formula; space group; method; computed energy gap [eV]
TaHfK2O6; P4/mmm; DFT (PBEsol); 0.0